DFT results

Cs3O5Re (Cmcm) by r2SCAN meta-GGA → shear modulus 14.7 GPa, Young's modulus 38.2 GPa, Poisson ratio 0.30, density 5.66 g/cm³, hydrostatic bulk modulus 31.2 GPa, universal anisotropy index 0.28